Q: What does r2SCAN give for Sn₄CdSeTe₄ (space group R3m) (fixed Sn₄GeSeTe₄ cell)?
A: The mean NN distance is 2.982 angstrom and the average distance from the Cd site to its 6 nearest neighbors is 3.044 angstrom.

Task: estimate the r2SCAN result for La₃CuGe₃ (space group Imm2) (-3% (001) biaxial strain, out-of-plane dimension fixed).
Answer: mean NN distance 2.710 angstrom, minimum first-shell coordination distance d_min of Ge 2.351 angstrom and maximum distance from Ge to its first-shell neighbors 2.574 angstrom

Q: What does HSE06 give for BaAgSeF (space group P4/nmm) (+3% strain along [100], no Poisson relaxation)?
A: The mean NN distance is 2.712 angstrom, the minimum first-shell coordination distance d_min of Ba is 2.650 angstrom and the maximum distance from Ba to its first-shell neighbors is 2.697 angstrom.

Task: estimate the PBEsol result for Ga2AlP2Bi (space group Imm2) (on the lattice of Ga2AlP2Sb).
Answer: mean NN distance 2.393 angstrom and average distance from the Bi site to its 4 nearest neighbors 2.661 angstrom

Task: estimate the PBEsol result for MoNi₂Cu (space group P4/mmm) (fixed MoPt₂Cu cell).
Answer: mean NN distance 2.684 angstrom and average distance from the Ni site to its 12 nearest neighbors 2.710 angstrom

Task: estimate the HSE06+D3 result for solid hydrogen peroxide (HO) (space group P41212) (+2.4% biaxial strain in the (110) plane, other dimensions held).
Answer: mean NN distance 0.991 angstrom, minimum first-shell coordination distance d_min of H 0.991 angstrom and maximum distance from H to its first-shell neighbors 0.991 angstrom

Q: What does r2SCAN give for ZrAl₂Ga (space group P4/mmm) (fixed ZrZn₂Ga cell)?
A: The mean NN distance is 2.819 angstrom and the average distance from the Al site to its 12 nearest neighbors is 2.852 angstrom.

Q: What does PBEsol give for Sc3Al (space group I4/mmm) (on the lattice of Sc3Ga)?
A: The mean NN distance is 2.977 angstrom and the average distance from the Al site to its 12 nearest neighbors is 3.066 angstrom.